We ran PET-OMAD-S (machine-learned potential) on LaPdAs (P63/mmc) and found that its volume per atom is 21.8 Å³ per atom.
When MgHg3Se2Te2 (Cmm2) is calculated with HISS+SOC, the theoretical largest energy gap near the Fermi level is 0.736 eV and the theoretical energy separation between the highest filled and lowest empty states is 0.736 eV.
When Sc<sub>4</sub>C<sub>3</sub> (#220) is calculated with DFT (r2SCAN), the median optical transition energy is 3.068 eV.
We ran r²SCAN+D3(BJ)-ATM on Rb2OsF6 (Fm-3m) and found that its ΔH<sub>f</sub> is -2.49 eV atom⁻¹.
When La<sub>2</sub>Pt<sub>2</sub>Pd<sub>4</sub>B (#139) is calculated with DFT (PBEsol), the ΔH<sub>f</sub> is -0.82 eV atom⁻¹.
When a neutral Pt vacancy defect (VPt) (next to 2 Mo and 10 Pt) in MoPt<sub>5</sub> (#189) (periodic cell with 36 atoms) is calculated with DFT (PBEsol), the density of states within about 0.4 eV of the Fermi energy is 0.979 states/eV per atom.
We ran r²SCAN+SOC on the (100) face of CaAu<sub>2</sub>GaAl (#129) (film thickness 8.6 Å) and found that its surface energy γ is 1.01 J m⁻².
When the (110) face of HfTiNbPd (#99) (film thickness 6.9 Å) is calculated with PET-MAD-S 1.6 (machine-learned potential), the surface energy γ is 2.00 J m⁻².